First-principles data

According to AM05, rhombohedral Co3PtCu3 (R3m) (remark: doubtful: it includes the strain energy of another functional's geometry) has a formation energy of 0.2 eV per atom.

According to PBEsol, tetragonal Ti2ZrCoRh2 (I4mm) has a density of states within about 0.4 eV of the Fermi level of 0.899 states/eV per atom, a spin polarisation near the Fermi level of 2.01 % and an energy of mixing from Ti2ZrCo3 and Ti2ZrRh3 in the P4/mmm structure of 10.96 meV/atom.

At the r²SCAN-L level, tetragonal Ta2MnFe (P4/mmm) (remark: doubtful: it includes the strain energy of another functional's geometry) shows a formation energy of -0.2 eV per atom.

According to PBE0, tetragonal ordered Sr0.5Ca0.5S (I41/amd) has a calculated band gap of 4.1 eV.

At the PET-OMat-S (machine-learned potential) level, orthorhombic ScTi3(001) (Pmmn) (t_film = 15.7 Å) shows a surface energy of 1.4 J/m².

At the PBEsol level, triclinic Au2C3SeS2 (P-1) shows a formation energy of 0.2 eV per atom.

At the PET-MAD-S 1.6 (machine-learned potential) level, orthorhombic Sr4Pt2Cd6Al5Ga3 (Fmm2) shows a transverse speed of sound in a polycrystal of 1.822 km/s and an elastic Debye temperature of 214.6 K.

According to r²SCAN+SOC, Se at the Te position in trigonal Zr6RuTe2 (P31m) (substitution level 1/6) has a density of states within about 0.4 eV of the Fermi level of 0.728 states/eV per atom.

According to r2SCAN, monoclinic Hf2Ta6SiGe3 (C2) has a mean distance from Si to its 10 nearest neighbours of 2.651 Å and a mean distance from Ge to its 10 nearest neighbours of 2.683 Å.

At the r2SCAN level, monoclinic Li2AlPt3Pd6 (C2/m) shows a density of states within about 0.4 eV of the Fermi level of 0.731 states/eV per atom, a shear modulus (Hill average) of 53.83 GPa, a Young's modulus (Hill average) of 145.9 GPa, an energy of mixing from LiPtPd2 and AlPtPd2 in the P4/mmm structure of 1.545 meV/atom, a Poisson's ratio (Hill average) of 0.356 and a longitudinal speed of sound in a polycrystal of 4.442 km/s.

At the r2SCAN level, a neutral vacancy on the C sublattice in cubic HfRu3C (Pm-3m) (40 atoms per supercell, pure elements as reference) shows a formation energy of 0.4 eV.

According to MS0, Sn substituting for Ta (site 3 of 4) in Ta4Nb2VC7 (R3m) (25% Sn) has a density of states within about 0.4 eV of the Fermi level of 0.290 states/eV per atom.

At the PBEsol level, a neutral vacancy on the Te sublattice (next to 2 Sn, 1 Te and 1 Ti) in monoclinic TiSn3S4Te4 (C2/m) (36 atoms/cell) shows a density of states within about 0.4 eV of the Fermi level of 0.351 states/eV per atom.

According to HSE06, a 2D sheet of ZrTeHI (remark: doubtful) has an electron affinity of 2.4 eV.

According to PBEsol, rhombohedral Ag7In6 (R-3m) has a volume of 20 Å³ per atom.

At the HSE06 level, a sheet of MnS2 (P-3m1) (1 layer) shows an ionization energy of 6.0 eV.